First-principles data

Compound, Case, Functional, Remark, Stable charge with the Fermi level at the VBM of 4H-SiC [e], Stable charge with the Fermi level at the CBM of 4H-SiC [e]
N on C's site with added H near the interface of nitrided SiO2 on the polar faces of 4H-SiC, "1.4 Å into the 4H-SiC from interface 1 (4H-SiC Si face (0001), SiO₂ nitrided)", r2SCAN meta-GGA, one site in one model; shallow levels aren't counted; its depth differs with its charge, 2, 0.00